{"formula": "orthorhombic SrY₂O₄ (strontium yttrate)", "sg": "Pnma", "case": "temperature: 600", "xc": "Boltzmann equation in the hybrid HSE06", "average lattice thermal conductivity at 600 K from the Boltzmann transport equation (HSE06) [W/mK]": 2.14, "lattice contribution to the thermal conductivity at 600 K, minimized over direction (Boltzmann equation, HSE06 hybrid functional) [W/mK]": 1.54, "κ_L,max/κ_L,min at 600 K (HSE06, BTE)": 2.11, "average phonon linewidth-to-frequency ratio at 600 K from the Boltzmann transport equation with HSE06 [%]": 6.07, "off-diagonal fraction κ_OD/κ_L at 600 K from phonon Boltzmann transport at the HSE06 level [%]": 29.66}
{"formula": "Sr6Bi3O", "sg": "Cmc21", "xc": "r²SCAN+rVV10", "formation energy from the elements [eV per atom]": -1.4}
{"formula": "chalcopyrite silver aluminum diselenide", "xc": "DFT (r2SCAN)", "modulus of rigidity (G) [GPa]": 18, "modulus of elasticity [GPa]": 48}
{"formula": "cubic InCo₃N", "sg": "Pm3̄m", "xc": "DFT (r2SCAN)", "modulus of rigidity (G) [GPa]": 106, "modulus of elasticity [GPa]": 272}
{"formula": "tetragonal ordered BeSe₀.₅S₀.₅", "sg": "P4̄m2", "xc": "r²SCAN+rVV10", "V/N [Å^3/atom]": 16}
{"formula": "hexagonal NbNaS₂", "sg": "P6₃/mmc", "xc": "hybrid DFT (HSE06)", "calculated E_g^dir [eV]": 1.82}
{"formula": "orthorhombic SrIn₂O₄ (strontium indium oxide)", "sg": "Pnma", "xc": "perturbation theory (r²SCAN)", "optical dielectric constant (AMSET input)": 4.2}
{"formula": "Na2UTeO7", "sg": "Imma", "case": "temperature: 900, bands: hse06, carriers: electrons, doping: 19", "xc": "perturbation theory (r²SCAN)", "optical dielectric constant (AMSET input)": 3.6}
{"formula": "orthorhombic BiLa₃O₇", "sg": "Cmcm", "case": "temperature: 300", "xc": "hybrid DFT (HSE06)", "κ_L along the highest-κ_L direction (BTE, HSE06, 300 K) [W/mK]": 3.16, "directionally averaged lattice thermal conductivity κ_L of the isotopically pure crystal at 300 K from the HSE06 phonon BTE [W/mK]": 2.40, "four-phonon scattering fraction for heat-carrying phonons at 300 K (BTE, HSE06) [%]": 23.2, "mean free path above which phonons carry half of the heat at 300 K (Boltzmann transport, HSE06) [nm]": 25.4, "κ_lat (a axis, 300 K, HSE06 BTE) [W/mK]": 1.84, "HSE06-BTE κ_l ∥ b at 300 K [W/mK]": 2.20}
{"formula": "hexagonal YEuSi₄N₇", "sg": "P6₃mc", "xc": "DFT (r2SCAN)", "modulus of rigidity (G) [GPa]": 109, "modulus of elasticity [GPa]": 274}
{"formula": "AlGeAs", "sg": "R3m", "xc": "DFT (r2SCAN)", "formation energy from the elements [eV per atom]": -0.4}
{"formula": "Ba2CuUO6", "sg": "I4/m", "xc": "r²SCAN+U with the gap of HSE06, with independent particles", "imaginary refractive index k of the film at 193 nm": 0.68, "thin-film refractive index (n) at λ = 193 nm": 2.33}
{"formula": "triclinic Ta₂S₉", "sg": "P1̄", "xc": "phonons at Γ and the response to a field (r²SCAN+rVV10)", "static relative permittivity supplied to AMSET": 7.4, "effective polar optical phonon energy [meV]": 22}
{"formula": "Sm6RuO12", "sg": "R-3", "xc": "Meep, on r²SCAN with the gap of HSE06", "wire-grid polarizer extinction ratio at 365 nm [dB]": 7.8, "transmittance of the wire-grid polariser at a wavelength of 365 nm [%]": 70}
{"formula": "monoclinic V₇Li₄O₁₂", "sg": "P2₁", "xc": "r²SCAN+U", "min. optical phonon freq. [cm-1]": 118}
{"formula": "Sr3Ni2O5", "sg": "Immm", "xc": "r²SCAN+U+rVV10", "density [g cm⁻³]": 5.70, "energy above the convex hull of competing phases [meV/atom]": 96}
{"formula": "rhombohedral ScNaTe₂", "sg": "R3̄m", "xc": "PBEsol, with HSE06's band energies", "density of states effective mass m*_d of holes from HSE06 bands [mₑ]": 0.45, "electron mobility perpendicular to the c axis in a tetragonal, trigonal or hexagonal crystal [cm²/(V s)]": 58, "electron weighted mobility μ_w (mobility × DOS mass^(3/2)) [cm²/(V s)]": 110, "c-axis electron mobility (tetragonal, trigonal or hexagonal) [cm²/(V s)]": 34}
{"formula": "cubic MoCaBa₂O₆", "sg": "Fm3̄m", "xc": "DFT (r2SCAN)", "magnetic moment [Bohr magnetons per atom]": 0.0}
{"formula": "orthorhombic Ni₃Y₄Ge", "sg": "Pmm2", "xc": "r²SCAN, from the Fermi surface", "mean plasma energy ħω_p [eV]": 2.91}
{"formula": "orthorhombic ZnPd₅Sr₄P₆", "sg": "Immm", "xc": "DFT (r2SCAN)", "magnetic moment [Bohr magnetons per atom]": 0.0}
{"formula": "orthorhombic Fe₅Mn", "sg": "Amm2", "xc": "DFT (r2SCAN)", "formation energy from the elements [eV per atom]": 0.1}
{"formula": "Nb5In", "sg": "Cmmm", "xc": "linear response in r²SCAN", "electron-phonon coupling constant λ": 0.64}
{"formula": "Zn3Te2Se", "sg": "Imm2", "xc": "r²SCAN+rVV10", "magnetic moment [Bohr magnetons per atom]": 0.0}
{"formula": "orthorhombic ZnPtCa₂", "sg": "Amm2", "xc": "DFT (r2SCAN)", "V/N [Å^3/atom]": 24}
{"formula": "Li3CuF6", "sg": "R-3", "xc": "hybrid DFT (HSE06)", "highest Γ-point phonon frequency without LO–TO splitting (HSE06) [cm-1]": 552, "HSE06 integrated intensity of the strongest infrared band [km/mol per formula unit]": 557, "total IR intensity per unit volume (HSE06) [km/mol per Å³]": 29.81, "relative contribution of the most intense peak to the total infrared intensity at the HSE06 level [%]": 18}
{"formula": "orthorhombic Zn₂MgTe₃", "sg": "Cmc2₁", "xc": "r²SCAN+rVV10", "magnetic moment [Bohr magnetons per atom]": 0.0}
{"formula": "tetragonal AuMoTi₂", "sg": "P4/mmm", "case": "(001)-oriented surface", "xc": "DFT (r2SCAN)", "surface energy γ [J/m²]": 1.8}
{"formula": "rhombohedral Y₃N₂", "sg": "R3̄m", "xc": "r²SCAN+rVV10", "formation energy from the elements [eV per atom]": -1.6}
{"formula": "monoclinic Pb₂Ag₃Cl₇", "sg": "Cm", "case": "(001)-oriented surface", "xc": "r²SCAN+rVV10", "surface energy γ [J/m²]": 0.4}
{"formula": "tetragonal ZrAsSe", "sg": "P4/nmm", "case": "(001)-oriented surface", "xc": "DFT (r2SCAN)", "surface energy γ [J/m²]": 0.3}
{"formula": "tetragonal SnLaBa", "sg": "I4/mmm", "xc": "DFT (PBEsol)", "formation energy from the elements [eV per atom]": -0.6}
{"formula": "MgP4", "sg": "P21/c", "case": "(100) surface", "xc": "DFT (r2SCAN)", "remark": "may be polar", "surface energy γ [J/m²]": 1.4}